First-principles data

Formula & Symmetry & System & Method & Result & measured \\
\hline
Tl2HgSnS4 & I-42m & - & r2SCAN & ρ_calc 6.74 g/cm3; ΔE vs. competing phases 10 meV atom⁻¹; atomisation energy per atom 2.89 eV atom⁻¹ & density 6.876 g/cm³ (tetragonal, calculated from X-ray cell) \\
AgBiSnSe3 & P3m1 & - & r2SCAN+rVV10 & ρ_calc 7.33 g/cm3; ΔE vs. competing phases 25 meV atom⁻¹; atomisation energy per atom 3.24 eV atom⁻¹ & - \\
Mn3As2 & P-3m1 & - & r2SCAN & ρ_calc 5.62 g/cm3; atomisation energy per atom 3.49 eV atom⁻¹; total DOS at the Fermi energy 0.063 per eV per atom & - \\
CsNiTaTeSe2 & Cmcm & - & r2SCAN+rVV10 & ρ_calc 6.90 g/cm3; atomisation energy per atom 4.46 eV atom⁻¹; total DOS at the Fermi energy 0.255 per eV per atom & - \\
Ba4Cd5Bi8 & C2/m & spin polarization neglected & r2SCAN & ρ_calc 8.09 g/cm3; atomisation energy per atom 2.45 eV atom⁻¹; total DOS at the Fermi energy 0.57 per eV per atom & - \\
LaLuO2F2 & P2/c & - & PBEsol & ρ_calc 7.20 g/cm3 & - \\
α-CdP2 & - & - & r2SCAN & ρ_calc 4.12 g/cm3; ΔE vs. competing phases -45 meV atom⁻¹; atomisation energy per atom 2.82 eV atom⁻¹ & density 4.19 g/cm³ (α, single crystal, directly measured density) \\
Hg4O2BrF & Cc & - & r2SCAN+D4 & ρ_calc 9.64 g/cm3; ΔE vs. competing phases 25 meV atom⁻¹ & - \\